DFT results

BLYP gives the Pt-Zr compound Pt₈Zr (space group No. 139) a computed Eg of 0.00 eV.